| Crystal | Space group | System | Method | Formation energy [eV/atom] |
|---|---|---|---|---|
| LaRh4B4 | P42/n | - | DFT (r2SCAN) | -0.7 |
| Ni6InTe2 | Cmcm | - | r²SCAN+rVV10 | -0.1 |
| Hf2Pd3Au3 | Pmm2 | - | DFT (PBE) | -0.7 |
| PrMgSn | Pnma | - | DFT (r2SCAN) | -0.7 |
| In2Ti4N5 | P-3m1 | - | DFT (r2SCAN) | -1.4 |
| K2Li6Pd | R-3m | - | r²SCAN+rVV10 | 0.0 |
| TlBi4O4Cl7 | C2221 | - | HSE06+D3 | -1.2 |
| CdAl2O(BO3)2 | R32 | - | r²SCAN+rVV10 | -2.7 |
| Cd2SbCl7 | R-3m | - | r²SCAN+rVV10 | -1.2 |
| ScGaSeS2 | P-3m1 | - | r²SCAN+rVV10 | -1.4 |
| ScGa7Al2O15 | R-3 | - | DFT (r2SCAN) | -2.5 |
| CeRhGe | Pnma | - | DFT (r2SCAN) | -1.0 |
| Ca(OCN)2 | Fdd2 | - | DFT (r2SCAN) | -1.2 |
| TbTh2Al6 | C2/m | - | DFT (r2SCAN) | -0.5 |
| barium magnesium orthosilicate | P63 | - | DFT (r2SCAN) | -3.2 |
| KZn3AlS5 | Pmn21 | non-spin-polarized | r²SCAN+rVV10 | -1.1 |
| indium tellurate | P321 | - | DFT (r2SCAN) | -1.6 |
| lead scandium antimonate | Fm-3m | - | DFT (r2SCAN) | -2.0 |
| L12 TiCo3 | Pm-3m | - | DFT (r2SCAN) | -0.2 |
| Pd9B | P-1 | - | DFT (r2SCAN) | -0.1 |
| LuCo2SiC | Cmcm | - | DFT (r2SCAN) | -0.6 |
| sulvanite-type Cu3TaS4 | P-43m | - | DFT (r2SCAN) | -0.7 |
| Na2Zn(SeO4)2·2H2O | P-1 | - | DFT (r2SCAN) | -1.2 |
| Rb3WO4F | I4/mcm | - | DFT (PBEsol) | -2.3 |